AuCuPt$_{2}$ [Fm-3m, #225] was studied in DFT-PBEsol, where its volume per atom equals 14.8 Å³/atom.
SrMgF4 [Pmn21] was studied in PET-MAD-S 1.6 (machine-learned potential) (remark: without LO-TO splitting), where its highest Γ-point phonon frequency equals 533 cm⁻¹.
YGa4AlN6 [Cm] was studied in DFT-PBE, where its average electron effective mass equals 0.22 m_e.
Within DFT-PBE, CN$_{3}$Ti$_{4}$ [P4/mmm, #123] (+2% uniaxial strain along [001]) is found to have an average transverse strain of -0.352 %.
Within DFT-PBE, LaYO3 [P3m1] is found to have a calculated lowest direct band-gap energy E$_{dir}$ of 4.461 eV.
Within DFT (LDA), Fe5Co4Pt [P4/mmm] is found to have a heat of formation of 0.00 eV per atom.
L12 PtPd3 [Pm-3m] was studied in DFT-PBEsol, where its c$_{44}$ equals 95.39 GPa, its Poisson's ratio (Voigt–Reuss–Hill average) equals 0.376, its polycrystalline P-wave velocity equals 4.721 km s⁻¹, its transverse sound velocity v$_{t}$ of the polycrystalline aggregate equals 2.107 km s⁻¹ and its θ$_{D}$ from the mean sound velocity equals 290.0 K.
Within DFT-r2SCAN, GeS [Fm-3m] (on the lattice of GeSe) is found to have an average nearest-neighbour interatomic distance of 2.808 Å and an average distance from the S site to its 6 nearest neighbors of 2.808 Å.